DFT results

Compound & Symmetry & Theory & Calculated band-gap energy [eV] \\
\hline
LaAu4InAl2 & R-3m & r²SCAN & 0.00 \\